Calculated properties

- Al8CuBi22YO48 (space group Pm): r2SCANh calculated band-gap energy 1.69 eV
- ScRbTe2 (space group I4/mcm): HSE06 calculated band-gap energy 2.18 eV